According to DD-RSH-CAM with spin-orbit coupling, Rb2P2S6 [Immm] has a theoretical energy gap of 3.83 eV.

According to HSE06+D3, Te5O12F6 [P-3] has a theoretical energy gap of 3.64 eV.

According to DD-RSH-CAM with spin-orbit coupling, MgAl2Se2S2 [R-3m] has a theoretical energy gap of 2.09 eV.

At the HSE06 level, SrCu2SiSe4 [Ama2] shows a theoretical energy gap of 2.39 eV.

According to r2SCAN, YAgSi [P-62m] has a theoretical energy gap of 0.00 eV.

According to DD-r2SCANH with spin-orbit coupling, Hf2N2ICl [P2_1/m] has a theoretical energy gap of 2.73 eV.

At the BEEF-vdW level, Pd5SbP [P4/mmm] shows a theoretical energy gap of 0.00 eV.

At the HSE06+D3 level, CuBe2GaSe4 [I-42m] shows a theoretical energy gap of 2.74 eV.

According to r2SCAN+rVV10, AlGe6VO16 [Pmmm] has a theoretical energy gap of 1.15 eV.

At the HSE06 level, Li2CN2 [I4/mmm] shows a theoretical energy gap of 4.92 eV.

At the r2SCAN level, CoNiP [Pnma] shows a theoretical energy gap of 0.00 eV.

According to HSE06, K3TaS4 [Pnma] has a theoretical energy gap of 3.73 eV.

At the r2SCAN level, K2Si4O9 [P6_3/m] shows a theoretical energy gap of 5.56 eV.

According to r2SCAN+rVV10, Be4GaAsTe4 [R3m] has a theoretical energy gap of 1.04 eV.

At the HSE06 level, tetragonal BiOCl shows a theoretical energy gap of 3.60 eV. Measurements on it find a band gap of 3.2 eV (approximate value).

According to HSE06, BaCuN [Cmcm] has a theoretical energy gap of 0.34 eV.